Computed values

Compound & Symmetry & Method & Density of states within about 0.2 eV of the Fermi level [states/eV per atom] \\
\hline
MgTaCu$_{4}$ & F-43m & HSE06 hybrid DFT & 0.477 \\
Ta$_{3}$Mo$_{3}$Sb$_{2}$ & R32 & r2SCAN+SOC & 0.494 \\